Simulation summary

At the DD-PBE0 on HSE06 geometries level, a pair made of substitutional Mg on the Al site and substitutional Cl on the O site in sapphire (Al2O3) (charge +1, spin 1/2, about C1 symmetry, nucleus: Cl with 3 Al at 2.13 to 2.26 Å and 1 Mg at 2.32 Å, part of the defect, 2.75 Å from the atom with the most spin) (remark: this charge is never the stable one; the isotropic part lacks core polarization) shows a ³⁵Cl isotropic HFCC of 0.07 MHz and an anisotropic ³⁵Cl hyperfine parameter b (A∥ = a + 2b) of 1.65 MHz.